crystal; space group; system; method; remark; surface energy [J m⁻²]
Ni2PtFe; Pmmm, #47; (110)-oriented surface, 4.2 Å thick; EAM (force field); -; 2.2
SnInCu2Au2; I4mm, #107; (100)-oriented surface, 4.0 Å thick; PBE; doubtful: it includes the strain energy of another functional's geometry; 0.8
SnRbCsF6; P3m1, #156; (11-20)-oriented surface, 9.3 Å thick; PET-MAD-S 1.6+D3(BJ) (machine-learned potential); -; 0.4
tin dioxide; P3_221, #154; (0001)-oriented surface, 10.6 Å thick; SevenNet-l3i5 (machine-learned potential); -; 0.5